| Crystal | Space group | Case | Method | Remark | Result |
|---|---|---|---|---|---|
| monoclinic ZrO2 | - | complex formed by substitutional carbon on the oxygen site and substitutional carbon on the oxygen site, defect charge -2, O sites with CN = 4 (host O–Zr 2.15–2.27 Å) and CN = 3 (host O–Zr 2.05–2.16 Å) | r2SCAN | such values missed their lab check, which had only other elements | initial-state Zr 3d ΔBE referenced to the defect-free host (1 atom, distance to defect center 2.0 Å, algebraic minimum over 2 nonequivalent sites at that distance) -1.65 eV; initial-state ΔE_B(Zr 3d) w.r.t. perfect crystal (one atom at r = 2.0 Å from defect center, higher-valued of 2 site types at this r) -1.35 eV; initial-state shift in Zr 3d core-electron binding energy (ΔCEBE) from its perfect-crystal value, for a single atom 2.4 Å from the defect center -0.60 eV; initial-state shift in Zr 3d core-electron binding energy (ΔCEBE) from its perfect-crystal value, for a single atom 2.9 Å from the defect center -0.80 eV; initial-state shift in Zr 3d core-electron binding energy (ΔCEBE) from its perfect-crystal value, for a single atom 3.0 Å from the defect center -0.45 eV |
| HfZrO4 | Pc | Y on Hf's site, polar orthorhombic phase, Hf and Zr in alternate (001) planes, charge -1 | r2SCAN | such values missed their lab check, which had only other elements | average initial-state Zr 3d core-level shift (CLS, binding-energy scale) from pristine bulk for 2 atoms in the shell 3.5 Å from the defect center, lower in value of the shell's 2 environments -0.21 eV; Zr 3d BE(defective) − BE(pristine), initial state only, 2-atom mean for the higher-valued of 2 kinds of site at 3.5 Å from the defect centre -0.16 eV; initial-state shift in Zr 3d core-electron binding energy (ΔCEBE) from its perfect-crystal value, for a single atom 3.7 Å from the defect center -0.26 eV |